Simulation summary

Within r2SCAN+rVV10, Ba2TiSeS3 (#71) is found to have a volume-normalized absorption cross section of a small nanosphere in water (400–700 nm) of 21 μm²/μm³ and a volume-normalized absorption cross section of a small nanosphere in water (700–1350 nm) of 1.9 μm²/μm³. Within r2SCAN, Nb12PtAu3 (Pmmm) is found to have a volume-normalized absorption cross section of a small nanosphere in water (400–700 nm) of 10 μm²/μm³ and a volume-normalized absorption cross section of a small nanosphere in water (700–1350 nm) of 3.1 μm²/μm³. Within r2SCAN, Pd3Te (#225) is found to have a volume-normalized absorption cross section of a small nanosphere in water (400–700 nm) of 19 μm²/μm³ and a volume-normalized absorption cross section of a small nanosphere in water (700–1350 nm) of 7.4 μm²/μm³. Y4N3S (#166) was studied in r2SCAN, where its volume-normalized absorption cross section of a small nanosphere in water (400–700 nm) equals 3.6 μm²/μm³ and its volume-normalized absorption cross section of a small nanosphere in water (700–1350 nm) equals 30 μm²/μm³. Within r2SCAN+rVV10, La2Y2O (#123) is found to have a volume-normalized absorption cross section of a small nanosphere in water (400–700 nm) of 21 μm²/μm³ and a volume-normalized absorption cross section of a small nanosphere in water (700–1350 nm) of 5.3 μm²/μm³. LaNi2Zn (#166) was studied in r2SCAN, where its volume-normalized absorption cross section of a small nanosphere in water (400–700 nm) equals 18 μm²/μm³ and its volume-normalized absorption cross section of a small nanosphere in water (700–1350 nm) equals 5.1 μm²/μm³. W3NiRh4 (#139) was studied in r2SCAN, where its volume-normalized absorption cross section of a small nanosphere in water (400–700 nm) equals 7.5 μm²/μm³ and its volume-normalized absorption cross section of a small nanosphere in water (700–1350 nm) equals 2.9 μm²/μm³. Within r2SCAN, HfIr2Al3 (#26) is found to have a volume-normalized absorption cross section of a small nanosphere in water (400–700 nm) of 11 μm²/μm³ and a volume-normalized absorption cross section of a small nanosphere in water (700–1350 nm) of 5.2 μm²/μm³. Within r2SCAN, MoPd4Pt (#10) is found to have a volume-normalized absorption cross section of a small nanosphere in water (400–700 nm) of 10 μm²/μm³ and a volume-normalized absorption cross section of a small nanosphere in water (700–1350 nm) of 2.5 μm²/μm³. LaSc2Al (P4/mmm) was studied in r2SCAN, where its volume-normalized absorption cross section of a small nanosphere in water (400–700 nm) equals 16 μm²/μm³ and its volume-normalized absorption cross section of a small nanosphere in water (700–1350 nm) equals 4.3 μm²/μm³. Zr4MnRu3 (P4/mmm) was studied in r2SCAN, where its volume-normalized absorption cross section of a small nanosphere in water (400–700 nm) equals 12 μm²/μm³ and its volume-normalized absorption cross section of a small nanosphere in water (700–1350 nm) equals 4.6 μm²/μm³. PdCuGa (#12) was studied in r2SCAN, where its volume-normalized absorption cross section of a small nanosphere in water (400–700 nm) equals 25 μm²/μm³ and its volume-normalized absorption cross section of a small nanosphere in water (700–1350 nm) equals 4.8 μm²/μm³.